VFeIrNi (Pmmm), ε_biax = -0.5% in the (001) plane by MACE-MPA-0 (machine-learned potential) → V/N 12.4 Å³ per atom
LiNbRhTl (F-43m) by PBEsol (remark: without LO-TO splitting) → highest-frequency Γ mode without LO–TO splitting 402 cm-1
ordered PbTe0.2Se0.8 (C2/m), under 3 GPa by r2SCAN → calculated E_g^dir 0.603 eV
ordered Ba0.5Sr0.5CoO3 (P4/mmm), relaxed from P4/mmm by r2SCAN → formation energy -1.93 eV/atom